a V_O centre in the near-interface region of Al2O3 on cation-terminated In0.5Ga0.5As(001) (4.5 Å into the amorphous Al2O3 from interface 2, the lower cation-terminated (001) face of In0.5Ga0.5As against Al2O3, at a site bonded to 3 Al) was studied in TASK (remark: one site in one model; one charge is only metastable; the same calculation in HSE06 missed its lab check), where its +1/0 trap level above the In0.5Ga0.5As valence band edge equals 2.14 eV.